m-hafnia, titanium–tin complex (Ti$_{Hf}$–Sn$_{Hf}$), charge -1, spin 1/2, about C1 symmetry, nucleus: Ti with 7 O at 2.02 to 2.28 Å, part of the defect and with the most spin by PBEsol on HSE06 geometries => net spin on the atom (in its Voronoi cell) 0.790 electrons
4H-SiC [P63mc], B on Si's site next to C on Si's site, 4H polytype, charge 0, spin 1/2, on the quasi-cubic site of Si and the quasi-cubic site of Si, about C1 symmetry, nucleus: Si with 4 C at 1.87 to 1.90 Å, 1.9 Å from the atom with the most spin by DD-PBE0 on HSE06 geometries => net spin on the atom (in its Voronoi cell) 0.007 electrons